compound & space group & case & method & remark & result \\
\hline
a-Ga-Sn-O (Ga:Sn = 1:1) containing an H_i defect & - & avg. over sites & HSE06 & a learned potential made the glass; not checked against measurements & lowest single-hop barrier (charge +1, the proton moves to another O) 0.67 eV \\
tetragonal SrTiO3 & I4/mcm & substitutional Hg on the Ti site (Hg_Ti), total magnetic moment 0 μB for q = +2 and 1 μB for q = +1 & DD-r2SCAN & one charge is never the lowest (negative U); depends on the cell's size; may include a distortion of the host itself; from an extrapolated curve; such barriers missed their lab check, and real ones can be far lower & classical capture barrier from the configuration-coordinate curves (electron capture at charge +2) 0.27 eV \\
rutile SnO2 & P42/mnm & Ta on Sn's site next to Zn on Sn's site, charge 0, spin 1/2, about Cs symmetry & DD-PBE0 on HSE06 geometries & - & net spin on all the O atoms 1.02 electrons; net spin on all the Sn atoms -0.01 electrons; net spin on all the Ta atoms 0.00 electrons; net spin on all the Zn atoms 0.00 electrons \\
adsorbed AlH2(Me-amd) on the mixed Al/Sc-terminated Al3Sc(111) surface & - & Me-amd: N,N'-dimethylacetamidinate & optB88-vdW//rev-vdW-DF2 & the same calculation in rev-vdW-DF2 missed its lab check on binding energies; some starts fell apart, so it may be short-lived & harmonic free energy of adsorption at 10 Pa (200 °C) 0.10 eV \\
alpha-Al2O3 & R-3c & C on Al's site next to Mg on Al's site, charge +2, spin 1, about C1 symmetry, nucleus: Mg with 6 O at 1.94 to 2.25 Å, part of the defect, 1.97 Å from the atom with the most spin & r2SCAN on HSE06 geometries & - & net spin on the atom (in its Voronoi cell) -0.002 electrons \\
TDMAH adsorbed on clean Re(0001) & - & intact molecule, surface coverage 0.95 nm^-2 & r2SCAN+rVV10 & - & deformation energy of the surface 0.42 eV; deformation energy of the adsorbate 1.22 eV; interaction energy of the deformed adsorbate and surface -5.54 eV; nonlocal dispersion term of the adsorption energy -1.56 eV \\
otherwise H-covered Si(110) & - & reaction Ga(CH3)2* + H* → GaCH3* + CH4(g) (elimination from an adsorbed fragment; the group's CH3 leaves with the other site's H, and its Ga atom bonds to that site) at two bonded surface atoms (Si-Ga(CH3)2 and Si-H), 1.25 nm² cell & rev-vdW-DF2//r2SCAN+rVV10 & not checked against measurements & reaction energy (to the separated products) 0.90 eV; reaction energy (to the adsorbed products, before desorption) 0.78 eV; desorption energy of the gaseous product 0.13 eV \\
monoclinic ZrO2 & P21/c & F on O's site next to Mg on Zr's site, charge 0, spin 1/2, on the O site with 3 Zr at a mean 2.09 Å, about C1 symmetry, nucleus: O with 3 Zr at 2.03 to 2.18 Å, 2.91 Å from the atom with the most spin & r2SCAN on HSE06 geometries & this charge is never the stable one & quadrupole coupling eQVzz/h of ¹⁷O -1.00 MHz; net spin on the atom (in its Voronoi cell) 0.035 electrons \\
4H-SiC & P63mc & As on Si's site next to Mg on Si's site, 4H polytype, charge -1, on the Si site with 4 C at 1.88 to 1.89 Å, atom: C with 2 Si at 1.83 to 1.84 Å, 1 As at 1.85 Å and 1 Mg at 2.09 Å, 1.8 Å from the defect & r2SCAN ΔSCF & such values missed their lab check & core-level C 1s binding-energy shift (relative to the same site in the perfect crystal) -0.80 eV; core-level C 1s binding-energy shift (relative to the mean over C's sites in the perfect crystal) -0.82 eV; initial-state part of the C 1s shift (relative to the same site in the perfect crystal) -0.72 eV; final-state (screening) part of the C 1s shift (relative to the same site in the perfect crystal) -0.08 eV \\
(2×1)-reconstructed Ge(100) surface with each dimer capped by one OH and one H and all OH on the same side of the row & - & band of the rock of CH3 bonded to Si (mixed with the antisymmetric Si-C stretch of CH3 bonded to Si; the 2nd highest in wavenumber of 3 such; 2 modes per cell) at the reacting site after the step O-H* + SiMe3(NMe2) → O-SiMe3* + HNMe2, lateral cell size 1.3 nm² & r2SCAN+rVV10 & not checked against measurements; the product may have lower forms & infrared intensity (per cell, field normal to the surface) 4.2 km/mol \\
amorphous InGaO_x (In/Ga = 1/5) & - & O atom (bonded to 1 In and 3 Ga; to 1 In and 2 Ga without the defect; 2.46 Å from the defect) at interstitial H (charge -1; as H on metal; nearest metals Ga at 1.9 Å, In at 1.9 Å, Ga at 3.0 Å, Ga at 3.2 Å and Ga at 3.5 Å) & r2SCAN & not checked against measurements; a learned potential made the glass; usually not the lowest form at this charge; without the cell's charged background, about 0.2 eV higher per unit of positive charge; with the core hole its sign may differ & initial-state O 1s binding-energy shift (relative to its element's mean in the defect-free film) -0.54 eV; initial-state O 1s binding-energy shift (relative to the same atom without the defect) -0.25 eV \\
bare Cu(111) & - & reaction O2 → O* + O* (dissociative adsorption), 0.88 nm² cell & RPBE//r2SCAN+rVV10 & r2SCAN+rVV10 missed its lab check on barriers & activation barrier (from the adsorbed state) 0.15 eV; transition-state energy (relative to the separated reactants) 0.07 eV; reverse barrier 2.08 eV \\
V2N & P-31m & Sn diffusing by the vacancy mechanism, on the V sublattice, in a pair with one V vacancy & r2SCAN & this method missed its lab check & activation energy of diffusion at a fixed vacancy concentration 2.17 eV \\
Os & P63/mmc & Al substituting for Os at the I2 intrinsic stacking fault on (0001) & PBEsol on r2SCAN geometries & not checked against measurements; the reference site may not be converged & segregation energy (on the site nearest the fault plane, negative if bound) -0.490 eV \\
bilayer of GaSe-type GaInS2 (S-Ga-In-S from the bottom) on SnSe2 in AbC CbbC stacking & - & anion positions in capital letters, lowest plane first, strained to remove the lattice mismatch & r2SCAN+rVV10 & not checked against measurements & energy relative to AbC AccA stacking 71.11 meV per unit cell; interlayer spacing between the facing atomic planes 3.830 Å; electrostatic potential step (vacuum above minus below) -289.3 mV \\
monoclinic HfO2 & - & Nb–Si complex (Nb_Hf–Si_Hf), charge 0, spin 1/2, about C1 symmetry, nucleus: Hf with 7 O at 2.06 to 2.24 Å, 3.42 Å from the atom with the most spin & PBEsol on HSE06 geometries & hardly checked against measurements for such a metal; the isotropic part lacks core polarization & isotropic ¹⁷⁷Hf hyperfine coupling a 24.6 MHz; axial ¹⁷⁷Hf hyperfine coupling b (A∥ = a + 2b) -0.45 MHz \\
an O vacancy near the interface of SiO2 on Si0.75Ge0.25(001) strained to Si & - & 5.7 Å into the amorphous SiO2 from interface 1, total charge +1, reaction: Si-H-Si → Si-Si + H on a nearby anion & HSE06 & one path at one site in one model; not checked against measurements & forward barrier 2.46 eV \\
conversion of surface-bound CH3CH(CH3)OH to surface-bound CH3C(CH3)OH and one H adatom on Ru(0001) with acac preadsorbed at an areal density of 2.5 nm⁻² & - & 1.59 nm² cell, acac: acetylacetonate & harmonic transition-state theory on optB88-vdW//rev-vdW-DF2 & the same calculation in rev-vdW-DF2 missed its lab check on clean surfaces' barriers; the barrier may be too high, as the path starts above the reactants' lowest state; may be too fast, as any rise to the separated fragments isn't counted & log10 of the forward rate constant in s⁻¹ (200 °C) -0.8; log10 of the forward rate constant in s⁻¹ (300 °C) 1.6; log10 of the forward rate constant in s⁻¹ (400 °C) 3.3; log10 of the reaction probability per collision from the gas (300 °C, if the layer doesn't block it) -6.8 \\
amorphous InZnO_x (In/Zn = 1/3) & - & O atom (bonded to 3 In and 2 Zn; 3.06 Å from the defect) at an O vacancy holding one H (charge -1; as H on metal; the missing O was bonded to 1 In and 3 Zn; nearest metals Zn at 1.9 Å, Zn at 2.1 Å, Zn at 2.1 Å, In at 2.2 Å and Zn at 3.1 Å) & r2SCAN & such values missed their lab check; a learned potential made the glass; it may ionize in a larger cell; metals trap two of the electrons, and in HSE06 such forms are almost never as stable as charge +1 & quadrupole coupling C_Q of ¹⁷O 1.77 MHz; field-gradient asymmetry η 0.22 \\
amorphous GaZnO_x (Ga/Zn = 1/2) & - & O atom (bonded to 1 Ga and 3 Zn; 3.98 Å from the defect) at an O vacancy holding one H (charge -1; as H on metal; the missing O was bonded to 1 Ga and 3 Zn; nearest metals Ga at 1.7 Å, Zn at 1.9 Å, Zn at 2.1 Å, Zn at 2.3 Å and Ga at 3.5 Å) & HSE06 on r2SCAN geometries & such values missed their lab check; a learned potential made the glass; metals trap two of the electrons, and in HSE06 such forms are almost never as stable as charge +1 & quadrupole coupling C_Q of ¹⁷O -2.82 MHz \\
amorphous In-Ga oxide (In:Ga = 1:2) & - & O atom (bonded to 1 In and 2 Ga; 3.93 Å from the defect) at an O vacancy holding one H (charge -1; as H on metal; the missing O was bonded to 3 Ga; nearest metals Ga at 1.6 Å, Ga at 2.1 Å, Ga at 2.9 Å, In at 3.1 Å and In at 3.4 Å) & r2SCAN & not checked against measurements; a learned potential made the glass; metals trap two of the electrons, and in HSE06 such forms are almost never as stable as charge +1; includes a lasting rearrangement of the glass; without the cell's charged background, about 0.2 eV higher per unit of positive charge; with the core hole its sign may differ & initial-state O 1s binding-energy shift (relative to its element's mean in the defect-free film) -0.20 eV; initial-state O 1s binding-energy shift (relative to the same atom without the defect) -0.15 eV \\
amorphous In-Zn oxide (In:Zn = 1:5) & - & O atom (neighbours Zn at 1.95 Å (which has 4 O), Zn at 1.96 Å (5 O), Zn at 1.99 Å (4 O), In at 2.15 Å (4 O); 3.33 Å from the defect) at an O vacancy holding one H (charge 0; as H on metal; the missing O was bonded to 2 In and 1 Zn; nearest metals Zn at 2.0 Å, In at 2.1 Å, In at 2.6 Å, Zn at 2.8 Å and Zn at 3.0 Å) & LAK on r2SCAN geometries & not checked against measurements; a learned potential made the glass; it may ionize in a larger cell; this form is never the stable one in HSE06 & isotropic ¹⁷O hyperfine coupling -26.9 MHz; principal ¹⁷O hyperfine value (smallest in size) -19.9 MHz; principal ¹⁷O hyperfine value (middle in size) -20.1 MHz; principal ¹⁷O hyperfine value (largest in size) -40.6 MHz \\
(0001) surface of LaF3 & - & reaction La(NH2)3* → La vacancy + La(NH2)3(g) at a top La atom (originally bonded to 9 F), lateral cell area of 1.33 nm² & ωB97M-V//r2SCAN+rVV10 & not checked against measurements; a state may be metastable & desorption energy of the etch product 6.22 eV \\
gaseous Ti(NH2) & - & name: amidotitanium & binary-encounter-Bethe (BEB) theory on G0W0 levels//ωB97X-D3(BJ) & not checked against measurements & total electron-impact ionization cross section at 50 eV 8.44 Å²; total electron-impact ionization cross section at 70 eV 8.56 Å²; total electron-impact ionization cross section at 100 eV 8.16 Å²; total electron-impact ionization cross section at 200 eV 6.43 Å²; total electron-impact ionization cross section at 500 eV 3.80 Å²; total electron-impact ionization cross section at 1000 eV 2.31 Å² \\